1. low-density amorphous InGaZnO<sub>4</sub> (4.75 g/cm³), Zn atom (bonded to 5 O; to 4 O without the defect; 2.60 Å from the defect) at interstitial H (charge -1; as a hydroxyl; nearest metals Zn at 2.6 Å, Zn at 2.6 Å, In at 2.7 Å, Ga at 2.8 Å and Ga at 3.1 Å): LAK on r2SCAN geometries (remark: such values missed their lab check; a learned potential made the glass; metals trap two of the electrons, and in HSE06 such forms are almost never as stable as charge +1) ⁶⁷Zn quadrupole coupling constant (C_Q) 22.1 MHz